Computed values

Compound, Symmetry, Method, Remark, Energy of mixing from Sn2GeSiO8 and Hf2GeSiO8 in the C2/m structure [meV/atom]
SnHfGeSiO8, #2, PBE, doubtful: it includes the strain energy of another functional's geometry, 9.269